A surface O atom (bonded to 2 H and Hf; donating 2 H bonds to O; 1.3 Å below the adsorbate-free surface's top heavy atom) beside reacted tBuCOOH (split into C5H9O2 (on Hf) and H (on O)) on amorphous HfO2 with 6.7 OH per nm² (coverage 0.84 per nm²) was studied in r²SCAN+rVV10 (remark: one small patch, and a learned potential made the glass; other products may be lower), where its shortest O–H bond equals 0.98 Å, its max. O-H bond distance equals 1.02 Å, its O–Hf bond length equals 2.17 Å and its shortest donated H···O hydrogen-bond length equals 1.60 Å.